r²SCAN-D4//ωB97X-D3(BJ) gives gaseous RuF2⁺ (quartet, cation of: ruthenium difluoride) an electronic energy of the sextet relative to the quartet of 0.10 eV.
PBE0-D3(BJ)//ωB97X-D3(BJ) gives gaseous RuI3 (name: ruthenium triiodide) an electronic energy of the sextet relative to the quartet of 0.15 eV and an electronic energy of the doublet relative to the quartet of 0.42 eV.
PBE0-D3(BJ)//ωB97X-D3(BJ) gives gaseous CoOF2 (name: difluorooxocobalt) an electronic energy of the sextet relative to the quartet of 0.19 eV.
r²SCAN-D4//ωB97X-D3(BJ) predicts that gaseous MoCl2(NCMe)2⁻ (quartet, anion of: bis(acetonitrile)dichloromolybdenum) (remark: a ground state's spin is unsure; the ion is at best metastable) has an electronic energy of the sextet relative to the quartet of 0.33 eV.
PBE0-D3(BJ)//ωB97X-D3(BJ) gives gaseous W(CO)(NH3)⁻ (quartet, anion of: ammine(carbonyl)tungsten) an electronic energy of the sextet relative to the quartet of 0.43 eV.
ωB97M-V//ωB97X-D3(BJ) predicts that gaseous Mo(C2H4)⁻ (quartet, anion of: (ethylene)molybdenum) (remark: a ground state's spin is unsure; spin-contaminated) has an electronic energy of the sextet relative to the quartet of 0.12 eV.
PBE0-D3(BJ)//ωB97X-D3(BJ) gives gaseous Fe(PF3)⁻ (quartet, anion of: (trifluorophosphine)iron) an electronic energy of the sextet relative to the quartet of 0.34 eV.
ωB97M-V//ωB97X-D3(BJ) predicts that gaseous FeCp(OH)⁺ (quartet, cation of: (cyclopentadienyl)(hydroxo)iron) (remark: a ground state's spin is unsure; spin-contaminated) has an electronic energy of the sextet relative to the quartet of 0.15 eV and an electronic energy of the doublet relative to the quartet of 0.16 eV.
B2GP-PLYP-D3(BJ)//ωB97X-D3(BJ) gives gaseous W(OH) (name: hydroxotungsten) (remark: a ground state's spin is unsure) an electronic energy of the sextet relative to the quartet of 0.02 eV.
B2GP-PLYP-D3(BJ)//ωB97X-D3(BJ) predicts that gaseous Mo(PF3)⁻ (quartet, anion of: (trifluorophosphine)molybdenum) (remark: a ground state's spin is unsure) has an electronic energy of the sextet relative to the quartet of 0.04 eV.
r²SCAN-D4//ωB97X-D3(BJ) predicts that gaseous CoOF⁺ (quartet, cation of: fluorooxocobalt) (remark: a ground state's spin is unsure) has an electronic energy of the sextet relative to the quartet of 0.19 eV.
r²SCAN-D4//ωB97X-D3(BJ) gives gaseous W(NH2) (name: amidotungsten) (remark: a ground state's spin is unsure) an electronic energy of the sextet relative to the quartet of -0.19 eV.
B2GP-PLYP-D3(BJ)//ωB97X-D3(BJ) predicts that gaseous Mo(NCMe)2⁻ (quartet, anion of: bis(acetonitrile)molybdenum) has an electronic energy of the sextet relative to the quartet of 0.30 eV.
r²SCAN-D4//ωB97X-D3(BJ) predicts that gaseous Nb(OEt)⁻ (quartet, anion of: ethoxoniobium) has an electronic energy of the sextet relative to the quartet of 0.03 eV.
B2GP-PLYP-D3(BJ)//ωB97X-D3(BJ) predicts that gaseous RuFCl⁺ (quartet, cation of: chlorofluororuthenium) has an electronic energy of the sextet relative to the quartet of 0.07 eV.
r²SCAN-D4//ωB97X-D3(BJ) gives gaseous CoOCl⁺ (quartet, cation of: chlorooxocobalt) (remark: a ground state's spin is unsure) an electronic energy of the sextet relative to the quartet of 0.38 eV.